Calculated properties

With scalar-relativistic r2SCAN, we obtain for an isolated pair of neutral Li and Tc atoms (lowest electronic state found, spin-unrestricted) a net number of unpaired spins (0.1 Å apart) of 2, a net number of unpaired spins (0.125 Å apart) of 2, a net number of unpaired spins (0.15 Å apart) of 2, a net number of unpaired spins (0.2 Å apart) of 2, a net number of unpaired spins (0.25 Å apart) of 2 and a net number of unpaired spins (0.3 Å apart) of 2.
Calculations on an isolated pair of neutral H and La atoms (lowest electronic state found, spin-unrestricted) with scalar-relativistic r2SCAN yield a net number of unpaired spins (1.2 Å apart) of 0.00, a net number of unpaired spins (1.3 Å apart) of 0.00, a net number of unpaired spins (1.4 Å apart) of 2, a net number of unpaired spins (1.5 Å apart) of 2 and a net number of unpaired spins (1.6 Å apart) of 2.
Calculations on the Ni–Se pair (neutral atoms, isolated) (spin-polarized (unrestricted), lowest state found) with scalar-relativistic Hartree-Fock (remark: unlike r2SCAN's) yield a net number of unpaired spins (0.5 Å apart) of 4 and a net number of unpaired spins (2 Å apart) of 4.
Calculations on the Se–Cd pair (neutral atoms, isolated) (spin-polarized (unrestricted), lowest state found) with scalar-relativistic ωB97M-V (remark: unlike r2SCAN's) yield a net number of unpaired spins (0.4 Å apart) of 2.
With scalar-relativistic r2SCAN, we obtain for the He–Rb pair (neutral atoms, isolated) (spin-polarized (unrestricted), lowest state found) a net number of unpaired spins (0.07 Å apart) of 1, a net number of unpaired spins (0.1 Å apart) of 1, a net number of unpaired spins (0.125 Å apart) of 1, a net number of unpaired spins (0.15 Å apart) of 1, a net number of unpaired spins (0.2 Å apart) of 1 and a net number of unpaired spins (0.25 Å apart) of 1.
With scalar-relativistic r2SCAN, we obtain for the Hf–Ir pair (neutral atoms, isolated) (spin-polarized (unrestricted), lowest state found) (remark: spin-contaminated, so the true ground state's may differ) a net number of unpaired spins (0.6 Å apart) of 1.
With scalar-relativistic r2SCAN, we obtain for the B–Co pair (neutral atoms, isolated) (spin-polarized (unrestricted), lowest state found) a net number of unpaired spins (0.9 Å apart) of 0.00, a net number of unpaired spins (1 Å apart) of 0.00, a net number of unpaired spins (1.1 Å apart) of 0.00, a net number of unpaired spins (1.2 Å apart) of 0.00, a net number of unpaired spins (1.3 Å apart) of 2 and a net number of unpaired spins (1.4 Å apart) of 2.
Calculations on the Ni–Hf pair (neutral atoms, isolated) (spin-polarized (unrestricted), lowest state found) with scalar-relativistic r2SCAN yield a net number of unpaired spins (1.6 Å apart) of 2 and a net number of unpaired spins (1.8 Å apart) of 2.
With scalar-relativistic LDA, we obtain for the Ca–Ge pair (neutral atoms, isolated) (spin-polarized (unrestricted), lowest state found) (remark: unlike r2SCAN's) a net number of unpaired spins (0.9 Å apart) of 0.00.
With scalar-relativistic r2SCAN, we obtain for the Si–Se pair (neutral atoms, isolated) (spin-polarized (unrestricted), lowest state found) a net number of unpaired spins (0.5 Å apart) of 2, a net number of unpaired spins (0.6 Å apart) of 2, a net number of unpaired spins (0.7 Å apart) of 0.00, a net number of unpaired spins (0.8 Å apart) of 0.00, a net number of unpaired spins (0.9 Å apart) of 0.00 and a net number of unpaired spins (1 Å apart) of 0.00.
With scalar-relativistic r2SCAN, we obtain for the Ti–Ge pair (neutral atoms, isolated) (spin-polarized (unrestricted), lowest state found) a net number of unpaired spins (2.2 Å apart) of 4.
With scalar-relativistic r2SCAN, we obtain for the W–Hg pair (neutral atoms, isolated) (spin-polarized (unrestricted), lowest state found) a net number of unpaired spins (0.45 Å apart) of 0.00, a net number of unpaired spins (0.5 Å apart) of 2, a net number of unpaired spins (0.6 Å apart) of 2, a net number of unpaired spins (0.8 Å apart) of 4, a net number of unpaired spins (0.9 Å apart) of 4 and a net number of unpaired spins (1 Å apart) of 4.
Calculations on an isolated pair of neutral Zr and Re atoms (lowest electronic state found, spin-unrestricted) with scalar-relativistic r2SCAN yield a net number of unpaired spins (0.8 Å apart) of 1, a net number of unpaired spins (0.9 Å apart) of 1, a net number of unpaired spins (1 Å apart) of 1, a net number of unpaired spins (1.1 Å apart) of 1, a net number of unpaired spins (1.2 Å apart) of 1 and a net number of unpaired spins (1.3 Å apart) of 1.
With scalar-relativistic CCSD(T), we obtain for the Tc–Hg pair (neutral atoms, isolated) (spin-polarized (unrestricted), lowest state found) (remark: unlike r2SCAN's) a net number of unpaired spins (2 Å apart) of 3.
With scalar-relativistic Hartree-Fock, we obtain for the Li–V pair (neutral atoms, isolated) (spin-polarized (unrestricted), lowest state found) (remark: unlike r2SCAN's) a net number of unpaired spins (1.3 Å apart) of 4, a net number of unpaired spins (1.4 Å apart) of 4, a net number of unpaired spins (1.5 Å apart) of 4 and a net number of unpaired spins (1.6 Å apart) of 4.
Calculations on the Na–Tl pair (neutral atoms, isolated) (spin-polarized (unrestricted), lowest state found) with scalar-relativistic r2SCAN (remark: spin-contaminated, so the true ground state's may differ) yield a net number of unpaired spins (1 Å apart) of 2.
With scalar-relativistic r2SCAN, we obtain for the Zr–Ag pair (neutral atoms, isolated) (spin-polarized (unrestricted), lowest state found) a net number of unpaired spins (0.8 Å apart) of 3, a net number of unpaired spins (0.9 Å apart) of 3, a net number of unpaired spins (1 Å apart) of 3, a net number of unpaired spins (1.1 Å apart) of 3, a net number of unpaired spins (1.2 Å apart) of 3 and a net number of unpaired spins (1.3 Å apart) of 3.
Calculations on an isolated pair of neutral Be and Si atoms (lowest electronic state found, spin-unrestricted) with scalar-relativistic r2SCAN yield a net number of unpaired spins (0.05 Å apart) of 0.00, a net number of unpaired spins (0.07 Å apart) of 0.00, a net number of unpaired spins (0.1 Å apart) of 0.00, a net number of unpaired spins (0.125 Å apart) of 0.00, a net number of unpaired spins (0.15 Å apart) of 0.00 and a net number of unpaired spins (0.2 Å apart) of 0.00.
Calculations on the Co–Se pair (neutral atoms, isolated) (spin-polarized (unrestricted), lowest state found) with scalar-relativistic MP2 (remark: less sure, as one determinant describes the pair poorly; unlike r2SCAN's) yield a net number of unpaired spins (2 Å apart) of 1.
With scalar-relativistic r2SCAN, we obtain for an isolated pair of neutral Si and Ni atoms (lowest electronic state found, spin-unrestricted) a net number of unpaired spins (0.5 Å apart) of 2, a net number of unpaired spins (0.6 Å apart) of 2, a net number of unpaired spins (0.7 Å apart) of 2, a net number of unpaired spins (0.8 Å apart) of 2, a net number of unpaired spins (0.9 Å apart) of 2 and a net number of unpaired spins (1 Å apart) of 2.
Calculations on an isolated pair of neutral In and La atoms (lowest electronic state found, spin-unrestricted) with scalar-relativistic r2SCAN yield a net number of unpaired spins (2.6 Å apart) of 4 and a net number of unpaired spins (2.8 Å apart) of 4.
Calculations on an isolated pair of neutral Y and Ba atoms (lowest electronic state found, spin-unrestricted) with scalar-relativistic Hartree-Fock (remark: unlike r2SCAN's) yield a net number of unpaired spins (1.2 Å apart) of 3, a net number of unpaired spins (1.6 Å apart) of 5, a net number of unpaired spins (2.6 Å apart) of 1 and a net number of unpaired spins (2.8 Å apart) of 1.
With scalar-relativistic r2SCAN, we obtain for the Ca–Zn pair (neutral atoms, isolated) (spin-polarized (unrestricted), lowest state found) a net number of unpaired spins (0.2 Å apart) of 4, a net number of unpaired spins (0.25 Å apart) of 2, a net number of unpaired spins (0.3 Å apart) of 2, a net number of unpaired spins (0.35 Å apart) of 0.00, a net number of unpaired spins (0.4 Å apart) of 0.00 and a net number of unpaired spins (0.45 Å apart) of 0.00.
Calculations on an isolated pair of neutral B and Lu atoms (lowest electronic state found, spin-unrestricted) with scalar-relativistic r2SCAN yield a net number of unpaired spins (1.6 Å apart) of 0.00 and a net number of unpaired spins (1.8 Å apart) of 4.